Simulation summary

[hybrid DFT (HSE06)] trigonal InGaP2 (indium gallium phosphide) in P3m1, trigonal: calculated energy band gap = 1.5 eV [experimental value: InGaP2 (phase not stated): band gap 1.8 eV]
[HSEsol] W2MoSi6 in C222, (001) surface, 13.3 Å film: calculated energy band gap = 0.0 eV
[hybrid DFT (HSE06)] trigonal Al2PAs in P3m1, trigonal: calculated energy band gap = 2.4 eV
[GW (G0W0@PBE)] tetragonal HfZr2TiO8 (hafnium zirconium titanium oxide) in P-42m, tetragonal: calculated energy band gap = 5.2 eV
[hybrid DFT (HSE06)] rhombohedral MgScAlO4 (magnesium scandium aluminum oxide) in R3m, rhombohedral, (11-20) face, 6.5 Å film: calculated energy band gap = 5.1 eV
[HSE06+D4] Ga2In3As5 in R3m: calculated energy band gap = 0.4 eV
[DFT (r2SCAN)] diamond (carbon), (110) face, 20.1 Å film, hydrogen-capped: calculated energy band gap = 2.4 eV [experimental value: bulk C (diamond, Fd-3m): band gap 5.5 eV (bulk)]
[DFT-PBEsol] monoclinic HfSnS4 (hafnium tin sulfide) in Pc, monoclinic: calculated energy band gap = 0.3 eV
[HSE06+D3(BJ)] hexagonal Mg2SeTe in P-6m2, hexagonal: calculated energy band gap = 1.9 eV
[SCAN] cotunnite-type CaH2 in Pnma, (010) surface, 3.5 Å film: calculated energy band gap = 4.1 eV
[DFT-PBE] Ti2AlN in P63/mmc, (11-20) surface, 6.0 Å film: calculated energy band gap = 0.0 eV [experimental value: bulk Ti2AlN (MAX phase, P63/mmc): band gap 0 eV (a metal, no gap)]
[vdW-DF-C09] orthorhombic Ni2GaBi intermetallic in Pmn2_1, orthorhombic, (100) face, 4.0 Å film: calculated energy band gap = 0.0 eV
[DFT-PBE] alpha-lithium metagallate (11-20) surface, 5.8 Å film: calculated energy band gap = 2.7 eV [experimental value: bulk LiGaO2 (Pna21): band gap 5.2 eV]
[DFT (LDA)] tetragonal Ga3Al2As3Sb2 in I-4m2, tetragonal (remark: doubtful: the gap is so narrow that the bands may be crossed or inverted): calculated energy band gap = 0.1 eV
[HSE06@PBE] wurtzite magnesium selenide (11-20) surface in P6_3mc, hexagonal, 8.4 Å film: calculated energy band gap = 3.8 eV [experimental value: bulk MgSe (zincblende, F-43m): band gap 4.0 eV]
[hybrid DFT (HSE06)] rhombohedral thallium arsenic selenide in R3m, rhombohedral: calculated energy band gap = 1.5 eV [experimental value: band gap 1.3 eV]
[hybrid DFT (HSE06)] Ge4H, ultrathin sheet, with Br for the outermost H: calculated energy band gap = 0.7 eV
[PBEsol+D3(BJ)] tetragonal CsRb3I2Br2 in I4/mmm, tetragonal: calculated energy band gap = 3.9 eV
[RPBE] trigonal ScCuTe2 (scandium copper telluride) in P3m1, trigonal, (11-20) face, 6.4 Å film: calculated energy band gap = 0.5 eV
[optB88-vdW] monoclinic InScAl2O6 (indium scandium aluminum oxide) in Cm, monoclinic: calculated energy band gap = 2.8 eV
[HSE06@PBE] gallium mononitride (10-10) surface, 5.5 Å film: calculated energy band gap = 3.1 eV [experimental value: bulk GaN (wurtzite, P63mc): band gap 3.39 eV (298 K)]
[DFT-PBE] trigonal Cd2SeTe (11-20) surface in P3m1, trigonal, 6.7 Å film: calculated energy band gap = 1.8 eV
[optB88-vdW] face-centered cubic cobalt metal (111) surface, 6.1 Å film: calculated energy band gap = 0.0 eV [experimental value: bulk Co (A1, Fm-3m): band gap 0 eV (metallic, no gap)]
[AM05] trigonal InGa2SbAs2 in P3m1, trigonal: calculated energy band gap = 0.0 eV
[PBE+D3(BJ)] monoclinic Ga2AsP (010) surface in Cm, monoclinic, 5.9 Å film: calculated energy band gap = 1.0 eV [experimental value: bulk GaP0.5As0.5 (alloy, F-43m): band gap 2.05 eV]
[HSE06@PBE] 6H-zinc monosulfide (10-10) surface in P6_3mc, hexagonal, 4.3 Å film: calculated energy band gap = 1.9 eV [experimental value: bulk ZnS (6H, P63mc): band gap 3.84 eV]
[MS2] VCoSi in Pnma, (100) surface, 8.8 Å film: calculated energy band gap = 0.0 eV
[DFT-PBEsol] copper monoxide, film, in (101) orientation,, about 10 Å thick, with S for the outermost O: calculated energy band gap = 0.0 eV
[DFT (r2SCAN)] monoclinic TiSi3O8 in C2, monoclinic: calculated energy band gap = 4.9 eV
[PW91] trigonal silicon(IV) selenide in P3_121, trigonal: calculated energy band gap = 1.5 eV [experimental value: SiSe2 (phase not stated): band gap 2.4 eV]
[hybrid DFT (HSE06)] tetragonal TiBrCl (100) surface in P4/nmm, tetragonal, 4.6 Å film: calculated energy band gap = 2.6 eV
[DFT-PBE] orthorhombic SnGeO4 (010) surface in Cmmm, orthorhombic, 10.0 Å film: calculated energy band gap = 0.8 eV